DFT results

Crystal  System  Theory  Remark  Energy of the activated complex relative to the reactant in the gas phase [eV]
loss of one Cl atom from adsorbed MoCl5 to the Mo(110) surface, leaving MoCl4* and Cl*, at an aluminum precoverage of 14.3 atoms per nm²  cell cross-section 1.12 nm^2  r2SCAN+rVV10//rev-vdW-DF2  the same calculation in rev-vdW-DF2 missed its lab check on clean surfaces' barriers  -4.75